DFT results

Within BEEF-vdW, the (100) CaMgIn surface (P4/nmm) (4.4 Å film) is found to have a calculated VBM–CBM gap of 0.00 eV.
A free-standing 2D crystal of Ta2W2O11 (R-3m) (2 layers) was studied in HISS, where its calculated VBM–CBM gap equals 5.16 eV.